First-principles data

Task: estimate the transition-state theory on ωB97M-V//r2SCAN+rVV10 result for the reaction Mo(CO)5* + H2 → Mo(CO)4(H2)* + CO on amorphous TiO₂ surface model with OH at 4.1 nm⁻² and a bound Mo(CO)₅ species produced from Mo(CO)₆ with loss of CO (at a gas pressure of 10 Pa, in a 1.46 nm² simulation cell) (remark: not checked against measurements; one patch of a glass that a learned potential made; the ligand could probably leave far faster unaided).
Answer: decadic logarithm of the rate coefficient in s⁻¹ for reaction out of the adsorbed state at 250 °C 4.8

Q: What does transition-state theory on optB88-vdW//r2SCAN+rVV10 give for the reaction Mo(CO)6 → Mo(CO)5* + CO at a full inhibitor layer of hexafluoroacetylacetone (enol) (bound by Hhfac + NH2* → C5HO2F6* + NH3; 1.7 per nm²) on NH₂/NH-terminated amorphous Si₃N₄ (4.3 NH₂/nm², 4.3 NH/nm²) (at a gas pressure of 10 Pa, in a 1.16 nm² simulation cell) (remark: not checked against measurements; its edge-sharing tetrahedra may be unusually reactive; one patch of a glass that a learned potential made; the slab has a lower form; with estimated vibrations)?
A: The decadic logarithm of the rate coefficient in s⁻¹ for reaction out of the adsorbed state at 250 °C is -7.3.

Task: estimate the transition-state theory on rev-vdW-DF2//r2SCAN+rVV10 result for the reaction [C5H7O2]* + MoCp2H2 → H* + [C5H7O2]MoH(C5H5)2* (MoCp2H2 = bis(cyclopentadienyl)dihydridomolybdenum) at a full inhibitor layer of acetylacetone (enol) (bound by Hacac → C5H7O2* + ½ H2; 3.3 per nm²) on pristine Mo(110) (at a gas pressure of 10 Pa, in a 1.54 nm² simulation cell) (remark: not checked against measurements; from a constrained structure, not a true saddle; its electronic state is in doubt; with estimated vibrations).
Answer: decadic logarithm of the rate coefficient in s⁻¹ for reaction out of the adsorbed state at 250 °C -50.1

Q: What does transition-state theory on optB88-vdW//r2SCAN+rVV10 give for the reaction Ru(tmm)(CO)3 → Ru(tmm)(CO)2* + CO (Ru(tmm)(CO)3 = tricarbonyl(trimethylenemethane)ruthenium) at a full inhibitor layer of butanoic acid (bound by nPrCOOH + OH* → C4H7O2* + H2O; 3.4 per nm²), less one molecule per cell, on amorphous SiO2 with 4.1 OH per nm² (1.45 nm² cell, gas at 10 Pa) (remark: not checked against measurements; an unconfirmed saddle; one patch of a glass that a learned potential made; the slab has a lower form; with estimated vibrations)?
A: The decadic logarithm of the rate coefficient in s⁻¹ for reaction out of the adsorbed state at 250 °C is -2.5.

Q: What does transition-state theory on rev-vdW-DF2//r2SCAN+rVV10 give for the reaction Hf(OtBu)4 → Hf(OtBu)3* + OtBu* (Hf(OtBu)4 = tetrakis(tert-butoxo)hafnium) at a full inhibitor layer of 3-hexyne (bound by hexyne → C6H9* + ½ H2; 3.4 per nm²), less one molecule per cell, on pristine W(110) (at a gas pressure of 10 Pa, in a 1.48 nm² simulation cell) (remark: not checked against measurements; its electronic state is in doubt; with estimated vibrations)?
A: The decadic logarithm of the rate coefficient in s⁻¹ for reaction out of the adsorbed state at 250 °C is -16.0.

Q: What does transition-state theory on optB88-vdW//r2SCAN+rVV10 give for the reaction Ru(EtCp)2 → Ru(EtCp)* + EtCp* (Ru(EtCp)2 = bis(ethylcyclopentadienyl)ruthenium) on native oxide of Co metal (wurtzite CoO(0001) model, 5.7 bridging OH groups per nm²) (at a gas pressure of 10 Pa, in a 1.40 nm² simulation cell) (remark: r2SCAN+rVV10 missed its lab check on sticking probabilities; a lower path may exist; the saddle covers only part of the step; this method nearly closes the oxide's gap; with estimated vibrations)?
A: The decadic logarithm of the rate coefficient in s⁻¹ for reaction out of the adsorbed state at 250 °C is -6.7.

Q: What does transition-state theory on optB88-vdW//r2SCAN+rVV10 give for the reaction [C2H3O2]* + MoCl5 → Cl* + [C2H3O2]MoCl4* at a full inhibitor layer of acetic acid (bound by AcOH + OH* → C2H3O2* + H2O; 4.5 per nm²), less one molecule per cell, on hydroxylated monoclinic ZrO₂ (1̄11) surface with a bridging OH density of 4.5 nm⁻² (at a gas pressure of 10 Pa, in a 1.33 nm² simulation cell) (remark: not checked against measurements; from a constrained structure, not a true saddle; the true top may be higher; with estimated vibrations)?
A: The decadic logarithm of the rate coefficient in s⁻¹ for reaction out of the adsorbed state at 400 °C is 12.4.

Task: estimate the transition-state theory on optB88-vdW//r2SCAN+rVV10 result for the reaction Ru(EtCp)(NC4H4) → Ru(NC4H4)* + EtCp* (Ru(EtCp)(NC4H4) = (ethylcyclopentadienyl)(pyrrolyl)ruthenium) on pristine Cu(111) (at a gas pressure of 10 Pa, in a 0.88 nm² simulation cell) (remark: r2SCAN+rVV10 missed its lab check on sticking probabilities; a lower, reacted state exists; crowded by its periodic images; the saddle may be that of another motion; with estimated vibrations).
Answer: decadic logarithm of the rate coefficient in s⁻¹ for reaction out of the adsorbed state at 250 °C -10.5

Q: What does transition-state theory on HSE06-D3(BJ)//r2SCAN+rVV10 give for the reaction O-[C4H12NSi]* + Mo(NtBu)2(NMe2)2 → O-Mo(NtBu)2(NMe2)* + [C4H12NSi]NMe2 (Mo(NtBu)2(NMe2)2 = bis(tert-butylimido)bis(dimethylamido)molybdenum) at a full inhibitor layer of bis(dimethylamino)dimethylsilane (bound by SiMe2(NMe2)2 + H* → SiC4H12N* + C2H7N; 1.8 per nm²), less one molecule per cell, on a-Al₂O₃ slab with 7.2 surface OH per nm² (at a gas pressure of 10 Pa, in a 1.11 nm² simulation cell) (remark: not checked against measurements; an unconfirmed saddle; crowded by its periodic images; one patch of a glass that a learned potential made; other bonds change too; the slab has a lower form; with estimated vibrations)?
A: The decadic logarithm of the rate coefficient in s⁻¹ for reaction out of the adsorbed state at 250 °C is -9.0.

Q: What does transition-state theory on optB88-vdW//r2SCAN+rVV10 give for the reaction Ru(tmm)(CO)3 → C7H5O3Ru* + H* (by C-H scission; Ru(tmm)(CO)3 = tricarbonyl(trimethylenemethane)ruthenium) on amorphous WO3 with 4.1 OH per nm² (a model of tungsten's native oxide) (1.46 nm² cell, gas at 10 Pa) (remark: r2SCAN+rVV10 missed its lab check on sticking probabilities; one patch of a glass that a learned potential made; with estimated vibrations)?
A: The decadic logarithm of the rate coefficient in s⁻¹ for reaction out of the adsorbed state at 250 °C is -5.9.

Task: estimate the transition-state theory on rev-vdW-DF2//r2SCAN+rVV10 result for the reaction EtSH → C2H5S* + H* (EtSH = ethanethiol) on pristine Ru(0001) (at a gas pressure of 10 Pa, in a 1.01 nm² simulation cell) (remark: this method missed its lab check on sticking probabilities).
Answer: decadic logarithm of the rate coefficient in s⁻¹ for reaction out of the adsorbed state at 250 °C 11.0

Task: estimate the transition-state theory on optB88-vdW//r2SCAN+rVV10 result for the reaction Hf(NMe2)4 → Hf(NMe2)3* + NMe2* (Hf(NMe2)4 = tetrakis(dimethylamido)hafnium) on pristine Pt(111) (at a gas pressure of 10 Pa, in a 1.07 nm² simulation cell) (remark: r2SCAN+rVV10 missed its lab check on sticking probabilities; a higher saddle may lie on the way; crowded by its periodic images; its electronic state is in doubt; with estimated vibrations).
Answer: decadic logarithm of the rate coefficient in s⁻¹ for reaction out of the adsorbed state at 250 °C 3.0

Q: What does transition-state theory on ωB97M-V//r2SCAN+rVV10 give for the reaction N-H* + Mo(MeCp)(CO)2(NO) → N-Mo(CO)2(NO)* + MeCpH (Mo(MeCp)(CO)2(NO) = dicarbonyl(methylcyclopentadienyl)(nitrosyl)molybdenum) on AlN(0001) with 75% of the surface Al atoms bearing NH₂ and 25% bearing NH₃ (at a gas pressure of 10 Pa, in a 1.00 nm² simulation cell) (remark: r2SCAN+rVV10 missed its lab check on sticking probabilities; a higher saddle may lie on the way; the polar slab has an unscreened field; with estimated vibrations)?
A: The decadic logarithm of the rate coefficient in s⁻¹ for reaction out of the adsorbed state at 250 °C is -18.6.

Q: What does transition-state theory on rev-vdW-DF2//r2SCAN+rVV10 give for the reaction [C4H9S]* + Zr(NMe2)4 → NMe2* + [C4H9S]Zr(NMe2)3 (Zr(NMe2)4 = tetrakis(dimethylamido)zirconium) at a full inhibitor layer of butanethiol (bound by BuSH → C4H9S* + ½ H2; 5.6 per nm²) on bare TiN(100) (1.78 nm² cell, gas at 10 Pa) (remark: not checked against measurements; from a constrained structure, not a true saddle; the reference layer relaxed to a lower form; with estimated vibrations)?
A: The decadic logarithm of the rate coefficient in s⁻¹ for reaction out of the adsorbed state at 250 °C is -56.4.

Q: What does transition-state theory on rev-vdW-DF2//r2SCAN+rVV10 give for the reaction PH2(tBu) → PH2* + tBu* (opening one of the surface's Si-Si bonds; PH2(tBu) = (tert-butyl)phosphine) on Si(100)-(2×1), with one H on each dimer atom (1.18 nm² cell, gas at 10 Pa) (remark: this method missed its lab check on sticking probabilities; with estimated vibrations)?
A: The decadic logarithm of the rate coefficient in s⁻¹ for reaction out of the adsorbed state at 250 °C is -7.5.

Q: What does transition-state theory on optB88-vdW//r2SCAN+rVV10 give for the reaction MoCl5 → MoCl4* + Cl* at a full inhibitor layer of 3-hexyne (bound by hexyne + H* → C6H11*; 2.5 per nm²) on a-HfO₂ slab with 6.7 surface OH per nm² (at a gas pressure of 10 Pa, in a 1.19 nm² simulation cell) (remark: not checked against measurements; an unconfirmed saddle; includes a rearrangement of the surface; one patch of a glass that a learned potential made; the adsorbed precursor is ionized, so this holds only at about one per cell; with estimated vibrations)?
A: The decadic logarithm of the rate coefficient in s⁻¹ for reaction out of the adsorbed state at 400 °C is 3.4.